PBEsol ΔSCF on r2SCAN geometries gives a Mg dopant on a Ga site paired with a B dopant on a Ga site in cubic gallium monoarsenide (charge -1, atom: As with 1 B at 2.13 Å, 2 Ga at 2.46 Å and 1 Mg at 2.56 Å, 2.1 Å from the defect) (remark: such values missed their lab check; one k-point can split like atoms by about 0.3 eV) an As 3d BE shift vs. pristine crystal of -0.40 eV. HSE06 ΔSCF on r2SCAN geometries gives an O vacancy paired with an In dopant on a Sn site in α-tin(II) oxide (charge +1, atom: Sn with 3 O at 2.14 to 2.17 Å, 2.3 Å from the defect) (remark: such values missed their lab check, which had only other elements) a Sn 3d BE shift vs. pristine crystal of 0.20 eV. r²SCAN predicts that cleavage through a sheet of Si on Co sites in the (111) plane of cobalt disilicide (CoSi₂) [Fm3̄m] (CaF2-prototype structure, sheet of 2.05 Si/nm² or 1 per 4 planar primitive cells, uncharged cell, separation between adjacent atomic planes 1.53 Å apart, Si as the topmost atom on each side) has a rigid-body separation energy E_sep at a crack opening of 0.25 Å of 0.391 J m-2, a rigid-body separation energy E_sep at a crack opening of 0.45 Å of 0.963 J m-2, a rigid-body separation energy E_sep at a crack opening of 0.65 Å of 1.538 J m-2, a rigid-body separation energy E_sep at a crack opening of 0.9 Å of 2.133 J m-2, a rigid-body separation energy E_sep at a crack opening of 1.4 Å of 2.776 J m-2 and a rigid-body separation energy E_sep at a crack opening of 2.2 Å of 3.063 J m-2. r2SCAN ΔSCF gives an In atom (neighbours O at 2.13, 2.13, 2.18, 2.21 and 2.23 Å; H at 1.86 Å; nearest metal Ga at 3.13 Å; 1.86 Å from the defect) at an O vacancy with one H 4.1 Å away (charge -1; as H on metal; the missing O was bonded to 3 In and 1 Ga; the metals nearest to the vacant site are In at 1.6 Å, In at 1.7 Å, In at 2.5 Å, In at 3.3 Å and In at 3.4 Å) in amorphous mixed oxide of indium, gallium and zinc in the atomic proportions 4:1:1 (remark: not checked against measurements; a learned potential made the glass; it may ionize in a larger cell; metals trap two of the electrons, and in HSE06 such forms are almost never as stable as charge +1; without the cell's charged background, about 0.2 eV higher per unit of positive charge) an EB(In 3d) − ⟨EB(In 3d, defect-free film)⟩ of -0.24 eV. rev-vdW-DF2 gives the saddle-point configuration for an inward O hop at the W(100) surface (O coverage 1.2 atoms/nm², between the most stable surface site and the most stable subsurface site up to 2.15 Å deep) a Δr_max (host atoms) of 0.57 Å and a host-lattice distortion energy E_dist of 2.13 eV. HSE06 gives Al on Hf's site in a stack of amorphous HfO2 between Ru(0001) electrodes (5.5 Å from the electrode's outer plane at interface 1, in the amorphous HfO2, at a site bonded to 8 O, 10.5×10¹³ per cm²) (remark: one site in one model; run without spin) a charge state adopted at the electrode's Fermi energy of -1 e, an electrons donated by the defect to the electrode (Bader) of -0.40, a distance from the Al atom to its nearest bonded neighbour, O of 1.870 Å and a Bader charge of the Al atom of 2.59 e. TASK on r2SCAN+rVV10 geometries predicts that a shorted capacitor of polar (Pca21) Hf0.5Zr0.5O2 (111) between Pt(111) electrodes (6 cation planes thick, ordered alloy, fcc Pt strained to fit the film, abrupt single-domain model, polarization counted from cubic fluorite, with 1 O removed for each outermost cation at its top interface, at the bottom electrode) (remark: the same calculation in r2SCAN+rVV10 missed its lab check; an electrode reconstructed; includes any change in the interface's bonding) has a ferroelectric modulation of the electron barrier height (polarisation away from minus towards the electrode) of -0.21 eV. LAK on r2SCAN geometries gives an O atom (bonded to 2 Ga and 1 Zn at 1.80 to 1.94 Å) in amorphous mixed oxide of indium, gallium and zinc in the atomic proportions 1:2:1 (quenched, defect-free, sample ID 5) (remark: such values missed their lab check; a learned potential made the glass) a ¹⁷O quadrupolar coupling constant C_Q of 4.57 MHz.